| formula | space group | system | method | heat of formation [eV/atom] |
|---|---|---|---|---|
| NiYCaSi$_2$ | C2/m | - | DFT (r2SCAN) | -0.69 |
| VSrBaO$_4$ | I4mm | - | r²SCAN+U | -2.96 |
| SnAgEr | P6$_3$mc | - | DFT (PBE) | -0.57 |
| NdLiS$_2$ | R$\bar{3}$m | - | r²SCAN+rVV10 | -2.06 |
| AuCoSe$_2$Br$_4$ | Fdd2 | - | r²SCAN+rVV10 | -0.27 |
| La$_2$O$_2$Te | I4/mmm | nonmagnetic calculation | DFT (r2SCAN) | -3.30 |
| KBi2CdO6 | P-1 | - | r²SCAN+rVV10 | -1.18 |
| CoPuC$_2$ | Amm2 | - | DFT (r2SCAN) | -0.22 |